{"compound": "slab model of the antipolar orthorhombic Pbca Hf0.5Zr0.5O2 (010) surface (free-standing, 6 cation layers)", "system": "indices in the a, b, c = 10.0, 5.2, 5.1 Å setting, Hf/Zr alternating plane by plane, after adsorption of 5 H2O per side per 51 Å² cell", "method": "one-shot HSE06 on r2SCAN+rVV10 orbitals and geometries", "remark": "not checked against measurements; some molecules are loosely bound and turn easily; sensitive to the arrangement of H; the k-mesh can miss a band edge", "electron affinity from the bulk band edge for the surface with the higher vacuum level [eV]": 1.11, "bulk-based EA of the surface with the lower E_vac [eV]": 0.91}
{"compound": "free-standing (111) slab of polar orthorhombic (Pca21) ZrO2 with 10 cation layers", "system": "P_s along c, 1 × (OH⁻ on the + face, H⁺ on the − face) adsorbed per cell of area 46 Å²", "method": "r2SCAN+rVV10", "remark": "not checked against measurements; sensitive to the arrangement of H; the k-mesh can miss a band edge", "electron affinity of the P+ face measured from the bulk E_C [eV]": 2.57, "bulk-referenced electron affinity (negative polarization face) [eV]": 1.95}